First-principles data

- TaW3S2Se6 (P-6m2): GFN1-xTB (tight binding) mean density of states in a window of roughly ±0.4 eV centred on E_F 0.267 states/eV per atom
- YIr2B2 (Fddd), (010) surface, 4.6 Å film: LDA mean density of states in a window of roughly ±0.2 eV centred on E_F 0.651 states/eV per atom